PET-MAD-S 1.6 (machine-learned potential) gives ZrSiN2 [P4/mmm, no. 123] a formation energy of -0.68 eV/atom.
DFT (r2SCAN) gives InPO4 [P3121] (remark: doubtful: it includes the strain energy of another functional's geometry) a formation energy of -2.20 eV/atom.